DFT results

r²SCAN run on Ge (Fd-3m), under a constant hydrostatic pressure of 8 GPa, in tension along [100], other stresses relaxed, stress and strain counted from the hydrostatic state (remark: past the first instability in r2SCAN) finished: distance between the Ge-Ge neighbours that the load stretches most (at 22.5% tensile strain) = 2.501 Å, distance between the Ge-Ge neighbours that the load stretches most (at 23.5% tensile strain) = 2.505 Å, distance between the Ge-Ge neighbours that the load stretches most (at 25% tensile strain) = 2.511 Å, distance between the Ge-Ge neighbours that the load stretches most (at 27.5% tensile strain) = 2.517 Å